Calculated properties

Task: estimate the r2SCAN+rVV10 result for a rearranged form of fluorinated α-Al2O3(1-102), with terminal F and bridging F, after adsorbing 4.9 HF per nm² (1.22 nm² cell) (remark: a rebuilt layer, which a real surface needn't reach; from a provisional projection).
Answer: initial-state average ICOHP of the back bonds to Al left unbroken, for surface O that gains 1 added H neighbors -6.17 eV and final-state average ICOHP of the unbroken back bonds to Al of surface O atoms having 1 added H neighbors -4.63 eV